- kieserite-type H2MnSeO5, Fe substitutional on Mn, 1 in 4: GGA-PBEsol (remark: not the ground state) calculated widest gap near the Fermi level 0.367 eV, calculated gap between filled and empty levels 0.367 eV
- orthorhombic SiS2 (Ibam), Pt substituting for Si, 1 in 16: M06-SX calculated widest gap near the Fermi level 2.320 eV, calculated gap between filled and empty levels 2.320 eV
- Mn2Rh3Sb (P-3m1), Cu substituting for Mn, 1 in 12: LDA density of states within about 0.4 eV of the Fermi level 0.677 states/eV per atom, spin polarisation near the Fermi level -13.77 %, net spin moment of the cell 49.75 μB, largest spin moment on one atom 3.626 μB
- Mo3NbC2N2 (P-6m2), neutral N-site vacancy, 32-atom cell: r²SCAN mean outward shift of the defect site's first shell of neighbours 0.060 Å, largest shift of a host atom 0.115 Å
- alpha-Ti, substitutional Sr, 5.56% Sr: optPBE-vdW density of states within about 0.4 eV of the Fermi level 1.372 states/eV per atom
- Sn3K2Te5 (C2/m), (100) face, 6.8 Å film: HSE calculated band gap 0.56 eV
- Zr4CoPt (P4/mcc), (110) surface, 9.1 Å film: HSE (remark: doubtful: it includes the strain energy of another functional's geometry) surface energy 1.65 J/m2
- In3Ga4P6As (Cm), neutral In vacancy (site 2 of 3), 28-atom cell, from the pure elements: r2SCAN+D3(BJ) (remark: doubtful: it includes the strain energy of another functional's geometry) formation energy 4.79 eV